Simulation summary

RuSbI (space group P213)
functional: r2SCAN+rVV10
bulk modulus: 103 GPa